{"compound": "nitrided Si(001)/SiO2 stack", "system": "Si atom (bonded to 3 O at 1.61 to 1.63 Å and 1 N at 1.72 Å; 0.9 Å into the amorphous SiO2 from the interface) in a stack", "method": "r²SCAN ΔSCF on HSE06 geometries", "remark": "atoms' shifts narrowly missed their lab check; one small model of the interface; the frozen core made Si's shifts 12% too large in test molecules; includes this model's interface dipole", "E_B − ⟨E_B⟩ for Si 2p (average taken inside the Si layer) [eV]": 3.59}